Ta1 W2 in Cmcm, No. 63 by r2SCAN meta-GGA -> mean atomic volume 16.5 Å^3/atom